Computed values

- θ-TaN(0001), with a full layer of NH in the places of the next N, surface N atom (bonded to 3 Ta, and to Hf of the adsorbate; level with the adsorbate-free surface's top heavy atom) beside the adsorbed product of the step N-H* + Hf(NMe2)4 → N-Hf(NMe2)3* + HNMe2, coverage 1.12 per nm²: r2SCAN ΔSCF on r2SCAN+rVV10 geometries (remark: its lab check passed, but had no case like this; an idealized termination; the program warned about the relaxation's electronic state; the slab is probably too thin, so it may be 0.4 eV off; the product may have lower forms) N 1s BE (vs. E_F, one-point calibration to experiment) 395.48 eV, XPS chemical shift of N 1s from the substrate component -2.43 eV, initial-state contribution to the N 1s core-level shift relative to the substrate peak -2.04 eV, core-hole screening contribution to the N 1s BE shift relative to the substrate signal -0.39 eV
- clean AlN(101̄0) surface, surface N atom (bonded to 3 Al, and to Ta of the adsorbate; 0.2 Å above the adsorbate-free surface's top heavy atom) beside reacted Ta(NMe2)5 (split into C8H24N4Ta (on Al and N) and C2H6N (on Al)), coverage 0.59 per nm²: HSE06 ΔSCF on r2SCAN+rVV10 geometries (remark: its lab check passed, but had no case like this; other products may be lower) BE(N 1s) relative to E_vac of the surface prior to adsorption (single-line experimental calibration) 402.21 eV, XPS chemical shift of N 1s from the substrate component 1.09 eV
- O(2×1)/Mo(110) with threefold-hollow adsorption at θ_O = 0.5, N atom (in C9H24N3Zr; bonded to 2 C and Zr, and to 2 Mo of the surface) of reacted Zr(NEtMe)4 (split into C9H24N3Zr (on Mo and O) and C3H8N (on Mo)), coverage 0.55 per nm²: PBEsol ΔSCF on r2SCAN+rVV10 geometries (remark: its lab check passed, but had no case like this; other products may be lower) N 1s BE (vs. E_F, one-point calibration to experiment) 398.74 eV
- clean GaN(101̄0) surface, surface N atom (bonded to H and 3 Ga; level with the adsorbate-free surface's top heavy atom) beside the adsorbed product of the step H2 → H* + H* (H2 dissociates at a bond to H), coverage 1.01 per nm²: r2SCAN ΔSCF on r2SCAN+rVV10 geometries (remark: its lab check passed, but had no case like this; the product may have lower forms) BE(N 1s) relative to E_vac of the surface prior to adsorption (single-line experimental calibration) 402.67 eV, XPS chemical shift of N 1s from the substrate component 0.88 eV, initial-state contribution to the N 1s core-level shift relative to the substrate peak 0.12 eV, core-hole screening contribution to the N 1s BE shift relative to the substrate signal 0.76 eV
- clean Ru(0001), N atom (bonded to C and W, and to Ru of the surface) of intact adsorbed W(NtBu)2(NMe2)2, coverage 0.63 per nm²: RPBE ΔSCF on r2SCAN+rVV10 geometries (remark: its lab check passed, but had no case like this; partly dissociated, with a bond stretched by over 18%; at best metastable, as a reacted form is lower) N 1s BE (vs. E_F, one-point calibration to experiment) 397.14 eV
- bare β-Si3N4(0001), surface N atom (bonded to 2 Si, and to C of the adsorbate; 0.3 Å below the adsorbate-free surface's top heavy atom) beside reacted dicobalt hexacarbonyl tert-butylacetylene (split into C12H9Co2O6 (on N and Si) and H (on N)), coverage 0.67 per nm²: HSE06 ΔSCF on r2SCAN+rVV10 geometries (remark: its lab check passed, but had no case like this; the surface is metastable, as it has a lower form; other products may be lower) BE(N 1s) relative to E_vac of the surface prior to adsorption (single-line experimental calibration) 403.54 eV, XPS chemical shift of N 1s from the substrate component 0.89 eV
- clean (0001) face of Al₂O₃ in the alpha phase, N atom (in NH2; bonded to 2 H, and to Al of the surface) of the adsorbed product of the step NH3 → NH2* + H* (NH3 dissociates at a bond to H), coverage 0.73 per nm²: HSE06 ΔSCF on r2SCAN+rVV10 geometries (remark: the product may have lower forms) BE(N 1s) relative to E_vac of the surface prior to adsorption (single-line experimental calibration) 402.33 eV
- clean Al(111), N atom (in H3N2; bonded to H and N, and to 2 Al of the surface) of the adsorbed product of the step N2H4 → NHNH2* + H* (N2H4 dissociates at a bond to H), coverage 0.91 per nm²: PBEsol ΔSCF on r2SCAN+rVV10 geometries (remark: its lab check passed, but had no case like this; the product may have lower forms) N 1s BE (vs. E_F, one-point calibration to experiment) 400.00 eV
- TaN(001)–amorphous HfO₂–TaN(001) junction with O added at an areal density of 4.8 nm⁻², N atom (bonded to 5 Ta at 2.02 to 2.32 Å; 2.3 Å from the defect's centre; 1.4 Å into the electrode from the electrode's outer plane) at interstitial O (3.2 Å into the electrode from the electrode's outer plane) in a stack: PBEsol ΔSCF on r2SCAN geometries (remark: atoms' shifts narrowly missed their lab check; one small model of the interface; the stack has a lower, rebuilt form; includes a wider rearrangement of the stack) Fermi-level-referenced N 1s binding energy (calibrated with one measured line) 397.31 eV, N 1s XPS peak shift on the binding-energy scale, measured from the mean position inside the defect-free electrode -0.99 eV, initial-state (IS) core-level shift ΔE_IS of N 1s, with the mean binding energy inside the electrode of the defect-free system taken as zero -1.06 eV, final-state contribution to the N 1s core-level shift relative to the mean line inside the electrode without the defect 0.07 eV
- α-cristobalite SiO₂(101) surface with 4.9 F atoms per nm², N atom (in C2H6N; bonded to 2 C, and to Si of the surface) of reacted ZrCp(NMe2)3 (split into C9H17FN2Zr (with F from the slab, with no bond to the surface) and C2H6N (on Si)), coverage 0.61 per nm²: r2SCAN ΔSCF on r2SCAN+rVV10 geometries (remark: its lab check passed, but had no case like this; other products may be lower) BE(N 1s) relative to E_vac of the surface prior to adsorption (single-line experimental calibration) 404.55 eV
- dimerized (100) face of Si₀.₅Ge₀.₅, each dimer carrying OH on its silicon atom and H on its germanium atom, with the OH groups zigzagging from side to side along the row, N atom (in C6H18N3Ti; bonded to 2 C and Ti; one of 3 alike) of the adsorbed product of the step O-H* + Ti(NMe2)4 → O-Ti(NMe2)3* + HNMe2, coverage 0.82 per nm²: r2SCAN ΔSCF on r2SCAN+rVV10 geometries (remark: its lab check passed, but had no case like this; one random arrangement of the alloy; the product may have lower forms) BE(N 1s) relative to E_vac of the surface prior to adsorption (single-line experimental calibration) 402.35 eV
- OH-terminated m-HfO₂(001) (7.6 bridging OH nm⁻²), N atom (bonded to 2 C and Hf; one of 2 alike) of intact adsorbed HfCp(NMe2)3, coverage 0.95 per nm²: HSE06 ΔSCF on r2SCAN+rVV10 geometries (remark: its lab check passed, but had no case like this; partly dissociated, with a bond stretched by over 18%; at best metastable, as a reacted form is lower) BE(N 1s) relative to E_vac of the surface prior to adsorption (single-line experimental calibration) 402.49 eV
- a-SiO₂-coated a-InGaZnO₄ (model structure 2), added N atom (bonded to 1 Si at 1.68 Å, 1 Zn at 1.91 Å and 1 In at 2.03 Å; 0.6 Å into the amorphous InGaZnO4 from the interface) at an O vacancy with 2 N in place of 2 O beside it (charge 0; 1.3 Å into the amorphous InGaZnO4 from the interface) in a stack: HSE06 ΔSCF (remark: atoms' shifts narrowly missed their lab check; one small model of the interface; includes a wider rearrangement of the stack; atoms move off their sites) XPS binding energy of N 1s from the valence-band edge of amorphous InGaZnO₄, with single-line calibration to experiment 393.86 eV
- clean Ir(111), N atom (bonded to 2 C and Al) of intact adsorbed Al(NMe2)3, coverage 0.98 per nm²: r2SCAN ΔSCF on r2SCAN+rVV10 geometries (remark: its lab check passed, but had no case like this) N 1s BE (vs. E_F, one-point calibration to experiment) 397.03 eV
- Si(100)-(2×1) with one NH₂ and one H coadsorbed on each dimer in a non-alternating arrangement along the row, N atom (bonded to 3 Si of the surface) of reacted NF3 (split into N (on Si) and 3 × F (on Si)), coverage 0.85 per nm²: PBEsol ΔSCF on r2SCAN+rVV10 geometries (remark: other products may be lower) BE(N 1s) relative to E_vac of the surface prior to adsorption (single-line experimental calibration) 401.41 eV
- W(110), with half a layer of O in threefold hollows (2×1), N atom (in C6H18HfN3; bonded to 2 C and Hf; one of 2 alike) of the adsorbed product of the step Hf(NMe2)4 → Hf(NMe2)3* + NMe2*, coverage 0.88 per nm²: r2SCAN ΔSCF on r2SCAN+rVV10 geometries (remark: its lab check passed, but had no case like this; the product may have lower forms; the hole is probably overscreened in this small cell) N 1s BE (vs. E_F, one-point calibration to experiment) 398.01 eV